First-principles data

compound & space group & functional & energy separation between the two highest valence bands [eV] \\
\hline
RbKCl$_6$ & P2/m & r2SCAN+rVV10 & 0.00 \\
Ca$_3$SiO$_4$Cl$_2$ & P2$_1$/c & DFT (r2SCAN) & 0.00 \\
C$_{17}$H$_{11}$NO & Pc & r2SCAN+rVV10 & 0.00 \\
Cs$_5$BrCl$_4$ & I4/m & r2SCAN+rVV10 & 0.09 \\
CaMgSi$_2$O$_6$ (calcium magnesium metasilicate) & C2/c & DFT (r2SCAN) & 0.00 \\
RbTiO(AsO$_4$) (rubidium titanyl arsenate) & Pna2$_1$ & DFT (r2SCAN) & 0.00 \\
Li$_2$Ti$_2$CoRhSn$_2$ & P$\bar{4}$m2 & DFT (r2SCAN) & 0.06 \\
NaTl3Be2Cl8 & P-3m1 & r2SCAN+rVV10 & 0.01 \\
C$_{20}$H$_{14}$Te$_2$ & C2/c & r2SCAN+rVV10 & 0.00 \\
CrVO4-type indium phosphate & Cmcm & DFT (r2SCAN) & 0.30 \\
LiNbFeGe & F$\bar{4}$3m & DFT (r2SCAN) & 0.00 \\
antifluorite potassium hexachloroplatinate & - & r2SCAN+rVV10 & 0.00 \\